gas-phase dissociative electron attachment e⁻ + HNEtMe → NHEt⁻ + CH3, parent molecule: ethylmethylamine / CCSD(T)//ωB97X-D3(BJ) (remark: not checked against measurements) / Eth (thermochemical, 0 K) 2.82 eV
β-phase Si₃N₄ (0001) surface with areal densities of 6.0 NH₂/nm² and 6.0 NH/nm², band of the C-O stretch of CO bonded to Mo (the lower in wavenumber of 2 such; 4 modes per cell) at the reacting site after the step Mo(CO)6 → Mo(CO)5* + CO, supercell cross-section 1.5 nm² / r²SCAN+rVV10 (remark: such values missed their lab check in r2SCAN+rVV10; the product may have lower forms) / mean harmonic wavenumber weighted by IR intensity 2014 cm-1 / harmonic wavenumber with deuterium substituted for hydrogen 2014 cm-1
adsorbate-free Ru (0001) facet, surface Ru atom (bonded to 9 Ru, and to O and C of the adsorbate; level with the adsorbate-free surface's top heavy atom; one of 2 alike) beside reacted tricarbonyl(1,3-cyclohexadiene)ruthenium (split into C8H8O2Ru (on Ru) and CO (on Ru)), coverage 0.99 × 10¹⁴ cm⁻² / r²SCAN on r²SCAN+rVV10 geometries (remark: other products may be lower) / ground-state Bader charge of Ru 0.18 e / Bader atomic charge q(Ru) in the core-hole final state, hole charge counted -0.12 e
dysprosium(III) oxide (Dy₂O₃) [Ia-3], substitutional magnesium impurity at the dysprosium site (Mg_{Dy}), substitutional site 8a, coordination number 6 with O ligands, mean bond length at the site 2.28 Å / DFT-HSE06 (remark: not checked against measurements) / max. stable charge state q 3 e / lowest stable charge state -1 e
cubic SrTiO3 [Pm-3m], In on Ti's site / DFT-r2SCAN / nearest-neighbour In–O distance, charge state -1 2.08 angstrom / off-center displacement of In (charge state -1) 0.00 angstrom
an O vacancy in a stack of amorphous Al2O3 between TiN(001) electrodes, 8.7 Å from the electrode's outer plane at interface 2, in the amorphous Al2O3, at a site bonded to 3 Al, 8.6×10¹³ per cm² / DFT-HSE06 (remark: one site in one model; not checked against measurements) / formation energy with EF at the electrode Fermi level, relative to O₂ molecules 6.39 eV / ΔE_scav for this O taking an inner N site of the electrode, with the N displaced towards or into the interface, negative if favorable 7.25 eV / O scavenging energy with this site's O substituting at an already empty N site in the electrode (negative = energy gain) 2.37 eV / energy to move O from this site to the nearer interface (negative if favorable) 2.14 eV
gas-phase ion-pair dissociation e⁻ + SbOF₃ → SbF₃⁺ + O⁻ + e⁻ / CCSD(T)//ωB97X-D3(BJ) (remark: not checked against measurements) / Eth (thermochemical, 0 K) 12.67 eV
aqueous-phase reaction between H₂O and Al(OH)₂(SbH₂)(H₂O) forming Al(OH)₃(H₂O) and SbH₃, 1 M undissociated species in pure water, implicit solvent only / r²SCAN-D4/SMD//B3LYP-D4 (remark: checked against only a few measurements) / reaction free energy at 25 °C -87.2 kJ mol⁻¹